Simulation summary

* Ag<sub>4</sub>TiSc (P4/mmm, tetragonal), substitutional Pt on the Ag site (next to 5 Ag, 4 Sc and 1 Ti), 1 in every 16 substituted: HISS density of states within about 0.4 eV of the Fermi energy 0.294 states/eV per atom, degree of spin polarisation around E<sub>F</sub> -4.32 %, total magnetization of the cell 3.754 Bohr magnetons, highest spin magnetic moment among all atomic sites 1.052 Bohr magnetons
* Sc2BiSe (R-3m): DFT-r2SCAN density of states within about 0.4 eV of the Fermi energy 0.492 states/eV per atom
* Co<sub>3</sub>Ru<sub>5</sub>Ge<sub>2</sub>Si<sub>6</sub> (P4mm, tetragonal): AM05 density of states within about 0.4 eV of the Fermi energy 0.450 states/eV per atom, highest spin magnetic moment among all atomic sites 0.000 Bohr magnetons, degree of spin polarisation around E<sub>F</sub> -9.46 %
* RhIrTa (P6<sub>3</sub>/mmc, hexagonal), neutral Ir vacancy defect, 36-atom host supercell: r2SCAN+SOC density of states within about 0.4 eV of the Fermi energy 0.544 states/eV per atom
* β1-Cu3Al (Fm-3m), Pd substituting for Al, 25% Pd: DFT (LDA) density of states within about 0.4 eV of the Fermi energy 0.314 states/eV per atom
* Ni<sub>2</sub>CoB (P1, triclinic): DFT-PBEsol density of states within about 0.4 eV of the Fermi energy 1.060 states/eV per atom, degree of spin polarisation around E<sub>F</sub> -32.26 %, highest spin magnetic moment among all atomic sites 1.267 Bohr magnetons
* Al<sub>2</sub>Ga<sub>2</sub>SrBa (P4mm, tetragonal), substitutional Li on the Ga site (site 1 of 2), 1 in every 8 substituted: DFT-HSE06 density of states within about 0.4 eV of the Fermi energy 0.329 states/eV per atom
* Al<sub>6</sub>Ni<sub>2</sub>CoRu<sub>3</sub> (I4/mmm, tetragonal): DFT-r2SCAN density of states within about 0.4 eV of the Fermi energy 0.236 states/eV per atom
* Au<sub>2</sub>Pt (I4/mmm, tetragonal), substitutional Ni on the Pt site, 1 in every 9 substituted: r2SCAN+rVV10 density of states within about 0.4 eV of the Fermi energy 0.502 states/eV per atom
* Mo<sub>3</sub>S<sub>3</sub>I (R-3, rhombohedral), substitutional Te on the I site, 1 in every 4 substituted: DFT-r2SCAN density of states within about 0.4 eV of the Fermi energy 0.590 states/eV per atom
* titanium mononitride, substitutional Sc on the Ti site, Sc doping level: 6.25%: DFT-PBEsol density of states within about 0.4 eV of the Fermi energy 0.386 states/eV per atom
* LaPdP (P63/mmc): DFT-HSE06 (remark: doubtful) density of states within about 0.4 eV of the Fermi energy 0.215 states/eV per atom
* IrCo5Al2 (Amm2), neutral Co vacancy (site 2 of 3), 32-atom cell: r2SCAN+rVV10 (remark: doubtful: the cells may differ in a second way, such as a distortion that only some of them made, so their differences needn't come from the stated change) density of states within about 0.4 eV of the Fermi energy 0.664 states/eV per atom, degree of spin polarisation around E<sub>F</sub> -54.19 %, total magnetization of the cell 32.72 Bohr magnetons, highest spin magnetic moment among all atomic sites 2.137 Bohr magnetons
* ZrPdIn5 (P4/mmm), Pt substituting for Pd, 1 in 4: DFT-HSE06 density of states within about 0.4 eV of the Fermi energy 0.391 states/eV per atom
* AuPd<sub>3</sub>Ca<sub>2</sub>Si<sub>4</sub> (P-4m2, tetragonal), neutral Pd vacancy defect (site 3 of 3), 40-atom host supercell: DFT-HSE06 density of states within about 0.4 eV of the Fermi energy 0.381 states/eV per atom
* AuRhMg<sub>2</sub> (P4/mmm, tetragonal), neutral Rh vacancy defect, 32-atom host supercell: AM05 density of states within about 0.4 eV of the Fermi energy 0.317 states/eV per atom
* Rh<sub>2</sub>MoZr<sub>3</sub> (P4/mmm, tetragonal), neutral Rh vacancy defect, 24-atom host supercell: rVV10 density of states within about 0.4 eV of the Fermi energy 0.814 states/eV per atom
* zircon-type ytterbium vanadate: DFT (LDA) density of states within about 0.4 eV of the Fermi energy 1.465 states/eV per atom, degree of spin polarisation around E<sub>F</sub> -85.03 %, highest spin magnetic moment among all atomic sites 0.839 Bohr magnetons
* HfTiV2Se8 (C2/m): r2SCAN+D3(BJ) density of states within about 0.4 eV of the Fermi energy 0.401 states/eV per atom, degree of spin polarisation around E<sub>F</sub> 66.10 %, highest spin magnetic moment among all atomic sites 1.421 Bohr magnetons
* InZnCa (Pnma, orthorhombic), neutral Ca vacancy defect, 24-atom host supercell: DFT-r2SCAN density of states within about 0.4 eV of the Fermi energy 0.421 states/eV per atom
* Ga<sub>4</sub>CuRh<sub>3</sub>La<sub>2</sub> (P-4m2, tetragonal), substitutional Pt on the Rh site (4-fold site), Pt doping level: 8.33%: DFT-r2SCAN density of states within about 0.4 eV of the Fermi energy 0.661 states/eV per atom
* SnCo3Ge2 (P6/mmm): DFT (LDA) density of states within about 0.4 eV of the Fermi energy 0.554 states/eV per atom
* MoNbW<sub>6</sub>Ta<sub>2</sub> (Amm2, orthorhombic): r2SCAN+SOC density of states within about 0.4 eV of the Fermi energy 0.455 states/eV per atom
* AlGaPdRu (F-43m, cubic), substitutional Sn on the Ga site, 1 in every 8 substituted: DFT-HSE06 density of states within about 0.4 eV of the Fermi energy 0.319 states/eV per atom